DFT results

Formula; Symmetry; Theory; Energy of formation [eV/atom]
Ta12Ni11B10; P-6m2, #187; r2SCAN meta-GGA; -0.36
Sc3MgN; Pm-3m, #221; r2SCAN meta-GGA; -0.90
SrNiO3; Pnma; r2SCAN meta-GGA; -1.95
CaPdO3; Pnma, #62; r2SCAN meta-GGA; -1.65